Simulation summary

tetragonal Co2 Ge2 Sr1 in I4/mmm, tetragonal (cell parameters taken from SrRu2Ge2) was studied in LAK (remark: doubtful: the cell isn't fully relaxed), where its near-Fermi-level density of states (DOS, window half-width ≈ 0.2 eV) equals 0.650 states/eV per atom, its spin polarisation near the Fermi level equals -38.73 % and its max. atomic spin moment m_s equals 1.829 μB.
hexagonal Se2 Te2 V1 W1 in P-6m2, hexagonal was studied in rVV10, where its near-Fermi-level density of states (DOS, window half-width ≈ 0.2 eV) equals 0.261 states/eV per atom, its spin polarisation near the Fermi level equals -4.38 %, its Voigt–Reuss–Hill shear modulus equals 22.00 GPa, its isotropic Young's modulus in the Voigt–Reuss–Hill (VRH) scheme equals 55.83 GPa, its elastic constant C11 equals 106.0 GPa and its elastic constant C12 equals 39.00 GPa.
tetragonal Cd4 S5 Sn1 in I4/mmm, tetragonal (pressure: 0.5 GPa) was studied in DFT-HSE06, where its near-Fermi-level density of states (DOS, window half-width ≈ 0.2 eV) equals 0.063 states/eV per atom.
orthorhombic C1 Ni2 in Pnnm, orthorhombic was studied in AM05, where its near-Fermi-level density of states (DOS, window half-width ≈ 0.2 eV) equals 0.248 states/eV per atom.